DFT results

orthorhombic AgScPuS4 (Imma) was studied in HSE06, where its calculated band-gap energy equals 1.34 eV.